Computed values

formula	space group	system	theory	remark	result
Co1 Ga1 Ni2 O6	R3	(0001) plane strained biaxially by +2%	r²SCAN	-	cell length a 4.963 angstrom; cell parameter along the c axis 13.00 angstrom; theoretical density 6.146 g/cm³; mean NN distance 1.917 angstrom; shortest Ni nearest-neighbour distance 1.899 angstrom; distance from Ni to its farthest first-shell neighbor 2.076 angstrom
Cu1 Fe1 Ir6	P4/mmm	-	r²SCAN	-	D(E) averaged from about 0.2 eV below to about 0.2 eV above EF 1.017 states/eV per atom; spin polarisation of the electronic states near the Fermi level 1.29 %; largest atomic spin magnetic moment 3.221 μB
C40 TaSi2	P6422	-	DFT-LDA	-	D(E) averaged from about 0.2 eV below to about 0.2 eV above EF 0.357 states/eV per atom
C4H3N3	Pc	at 3 GPa	SCAN	-	calculated energy band gap 4.42 eV
Cd3 Hg3 S1 Se5	P3m1	-	vdW-DF-cx	-	formation energy per atom -0.41 eV/atom
As1 Ge1 H1 Rb2	P21/m	-	r2SCAN+rVV10	-	formation energy per atom -0.39 eV/atom
SrPbF6	R-3	-	PET-MAD-S 1.6 (machine-learned potential)	-	formation energy per atom -2.94 eV/atom
As1 C2 Hg1 Nb4	P-6m2	-	BEEF-vdW	-	formation energy per atom -0.49 eV/atom
MgAgGaSe3	Cm	-	GGA-PBEsol	-	mean atomic volume 25.1 Å3/atom
Li2 Mg1 S2 Se2 Si1	Pm	Pm ordering, 58% unlike pairs	PET-MAD-S 1.6 (machine-learned potential)	-	Hill-averaged shear modulus GH 19.57 GPa; Young's modulus E in the Hill approximation 50.82 GPa; maximum zone-centre vibrational frequency of the computational cell 505.7 1/cm; energy relative to the ordered C2 structure 2.944 meV atom⁻¹; ν (Hill average) 0.298; speed of sound (longitudinal, polycrystalline) 4.955 km/s
GaTaO4	Imm2	-	HSE	-	mean atomic volume 10.9 Å3/atom
Ag1 B2 Cl8 Ni1	P-3m1	-	GGA-PBEsol	-	mean atomic volume 21.1 Å3/atom
Fe1 Ti2	I4/mmm	-	EAM (force field)	doubtful: it relaxed to a cell whose proportions differ from the given one's by over 8%	mean atomic volume 15.1 Å3/atom
Ir1 Mo4 Ti5	P4/mmm	-	HSE	-	D(E) averaged from about 0.2 eV below to about 0.2 eV above EF 1.059 states/eV per atom
Al1 As1 P1 Tl1	Pmm2	-	r²SCAN	-	directionally averaged hole effective mass (harmonic mean) 0.095 mₑ
Ni1 Pd1 Se2	Pnnm	-	GGA-PBEsol	-	cell length a 5.395 angstrom; b 6.824 angstrom; cell parameter along the c axis 3.587 angstrom; theoretical density 8.126 g/cm³; mean NN distance 2.446 angstrom
Si3 Ta3 W2	Imm2	-	PET-OMat-S (machine-learned potential)	-	frequency of the lowest Γ-point optical mode (negative values denote imaginary frequencies) 41.52 1/cm
Ag1 Pd3 Sc2	P4mm	-	DFT-LDA	doubtful: it includes the strain energy of another functional's geometry	formation energy per atom -0.69 eV/atom
Ga2 La1	P6/mmm	-2% uniaxial deformation along [1-100]	r²SCAN	-	D(E) averaged from about 0.2 eV below to about 0.2 eV above EF 0.467 states/eV per atom; mean carrier speed at the Fermi energy 5.175 10⁵ m/s; ΔE vs. the undeformed cell 4.618 meV atom⁻¹; σ (uniaxial, tension positive) -3.172 GPa
Al1 Mo4 N2 Ru1	P-6m2	-	SCAN	-	calculated energy band gap 0.00 eV
S2 Ti1	P63/mmc	-	LDA (VWN)	doubtful: it includes the strain energy of another functional's geometry	energy relative to the 1T phase 153.2 meV atom⁻¹
Cs1 F5 Fr1 Mn1	Pmmm	-	HSE	-	calculated energy band gap 4.21 eV
Mo1 Re1 Se8 W2	Imm2	(010) plane strained biaxially by +3%	GFN1-xTB (tight binding)	doubtful: it relaxed to a cell whose proportions differ from the given one's by over 8%	mean atomic volume 20.0 Å3/atom
As1 B3 N2	R32	(0001) plane strained biaxially by -2.25%	rVV10	-	mean atomic volume 13.0 Å3/atom